| crystal | symmetry | system | functional | remark | ¹⁷⁷Hf isotropic hyperfine parameter a_iso [MHz] | axial part (A∥ − A_iso)/2 of the ¹⁷⁷Hf hyperfine tensor [MHz] |
|---|---|---|---|---|---|---|
| baddeleyite-type HfO2 | - | niobium–silicon complex (Nb_Hf–Si_Hf), charge 0, spin 1/2, about C1 symmetry, nucleus: Hf with 7 O at 2.06 to 2.24 Å, 3.42 Å from the atom with the most spin | DD-PBE0 on HSE06 geometries | hardly checked against measurements for such a metal; the isotropic part lacks core polarization | 20.3 | -0.43 |
| HfZrO4 | Pc | tungsten–vacancy complex (W_Hf–V_Zr), polar orthorhombic phase, Hf and Zr in alternate (001) planes, charge -1, spin 1/2, about C1 symmetry, nucleus: Hf with 7 O at 2.01 to 2.29 Å, 2.12 Å from the atom with the most spin | PBEsol on HSE06 geometries | this charge is never the stable one; the isotropic part lacks core polarization | -19.4 | -0.61 |